Calculated properties

CoAl3 [P4/mmm], +2.4% biaxial strain in the (001) plane | WC | density of electronic states g(E) within roughly 0.2 eV on either side of the Fermi level 0.513 states/eV per atom | ⟨vF⟩ 5.203 10⁵ m/s
Sc3AlN4 [C2/m, no. 12] | r2SCAN | lattice constant a 9.789 Å | b 4.449 Å | cell parameter along the c axis 8.826 Å | theoretical density 4.216 g/cc | mean nearest-neighbor separation 2.135 Å | β angle of the conventional unit cell 116.8 deg
Pt3Ni4 [Cm, no. 8], non-spin-polarized | r2SCAN (remark: doubtful) | density of electronic states g(E) within roughly 0.4 eV on either side of the Fermi level 1.799 states/eV per atom
In3Ga [Cmmm], -4.5% biaxial strain in the (100) plane | SCAN | density of electronic states g(E) within roughly 0.2 eV on either side of the Fermi level 0.431 states/eV per atom | ⟨vF⟩ 11.56 10⁵ m/s
antiperovskite Sc3InN [Pm-3m], -1% biaxial strain in the (001) plane | PBE | density of electronic states g(E) within roughly 0.2 eV on either side of the Fermi level 0.486 states/eV per atom | total energy per atom referenced to zero strain 2.726 meV atom⁻¹ | average in-plane stress (σxx + σyy)/2 (tensile > 0) -2.496 GPa
GaBAsSb [R3m, no. 160] | PET-OMAD-S (machine-learned potential) | lowest optical phonon frequency at Γ (imaginary shown as negative) 67.92 cm^-1
Al4P3As [I-42m, no. 121], +0.5% equibiaxial strain in (001) | PBEsol | effective mass of electrons 0.30 m0
LiCdF3 [Pm-3m] | LDA | Hill-averaged shear modulus GH 14.70 GPa | VRH-averaged elastic modulus E 41.66 GPa | elastic constant C11 167.7 GPa | elastic constant C12 41.31 GPa | elastic constant C44 1.85 GPa